| Compound | Symmetry | System | Theory | Remark | Result |
|---|---|---|---|---|---|
| Mo1 S3 Se1 W1 | Cm, #8 | (100) plane strained biaxially by +3%, remaining dimensions unchanged | HSE06@PBE | - | calculated band gap 0.79 eV |
| Ca2CuSbO4 | P4/mmm | at 5 GPa | DFT-LDA | - | density of states within about 0.2 eV of the Fermi level 0.201 states/eV per atom |
| Ti2Si3C5 | P3m1 | - | r2SCAN meta-GGA | doubtful | mean electron mass 1.55 electron masses |
| Ta2NbCN2 | Imm2 | - | vdW-DF-C09 | - | density of states within about 0.4 eV of the Fermi level 0.239 states/eV per atom |
| Cu1 Y1 | Pm-3m, #221 | - | LAK | - | density of states within about 0.2 eV of the Fermi level 0.581 states/eV per atom; mean Fermi velocity 6.122 10⁵ m/s |
| Nb1 S4 Se2 Sn2 | P3m1, #156 | - | PBE+D3(BJ) | - | energy of formation -0.62 eV per atom |
| Ge2 O6 Sn1 Ti1 | P4mm, #99 | - | DFT (PBEsol) | - | lowest optical phonon at the zone centre (negative if imaginary) -169.2 cm⁻¹; mean electronic relative permittivity 6.237 |
| C1 N2 Ta2 Ti1 | Amm2, #38 | - | PET-MAD-S 1.6 (machine-learned potential) | - | energy of formation -1.12 eV per atom |
| Ag2 K2 Se1 Te1 | P4mm, #99 | - | HSE06@PBE | - | calculated smallest direct gap 1.444 eV |
| ZnSiN2 | R3m | at 5 GPa | LAK | - | calculated band gap 1.57 eV |
| ordered In0.6Ga0.4P | I-4m2, #119 | -2.4% [100] uniaxial strain | GFN1-xTB (tight binding) | - | energy relative to the unstrained cell 3.870 meV/atom; uniaxial stress, positive in tension -2.100 GPa |
| Co5 Ni1 Ti4 | P4/mmm, #123 | (110) plane strained biaxially by +1%, remaining dimensions unchanged | DFT (PBEsol) | doubtful | density of states within about 0.2 eV of the Fermi level 1.173 states/eV per atom; largest spin moment on one atom 0.558 μB; energy relative to the unstrained cell 3.500 meV/atom |